Formula; Space group; Case; Functional; Electron affinity [eV]; measured
BaCa6O(PO4)4; R-3m; (01-12) face, BaO termination above 2 O, from the bulk band edges; HSE06 hybrid DFT; -0.60; -
Y3IrO6; R-3; (10-11) face, a half layer of Ir termination above O and O, from the bulk band edges; r2SCAN meta-GGA; 2.56; -
CdZn3Se4; P-43m; (110) face, CdZnSe2 termination above Se, from the bulk band edges; r2SCAN meta-GGA; 4.33; -
Rb2C6O4Br2·2H2O; P21/c; (11-1) face, Br (out of BrH) termination above a half layer of Rb2O2, H (out of BrH) and OH, from the bulk band edges; r2SCAN+rVV10; 3.34; -
CsLa(SO4)2 (cesium lanthanum sulfate); P21/c; (10-2) face, O termination above O, O and SO, from the bulk band edges; HSE06 hybrid DFT; 1.05; -
Bi2OS2; Cmc21; (150) face, BiS termination above Bi, from the bulk band edges; r2SCAN meta-GGA; 3.39; -
Ag2MnCr2Se6; C2/m; (001) face, a half layer of Ag termination above 3 Se, from the bulk band edges; HSE06 hybrid DFT; 3.79; -
LaCuW2O8; P-1; (10-1) face, O termination above O, from the bulk band edges; HSE06 hybrid DFT; 3.68; -
RbF·H2O; Pnma; (100) face, Rb termination above F, from the bulk band edges; r2SCAN meta-GGA; -0.57; -
GdCuO2; R-3m; (01-12) face, O termination above GdCu, from the bulk band edges; HSE06 hybrid DFT; 1.44; -
monoclinic gadolinium oxide; -; (20-1) face, O termination above O and 2 Gd, from the bulk band edges; HSE06 hybrid DFT; 1.69; Gd2O3 (Ia-3): electron affinity = 2.5 eV
SrCaTi2O6; Pmc21; (100) face, O termination above Ti, from the bulk band edges; HSE06 hybrid DFT; 3.56; -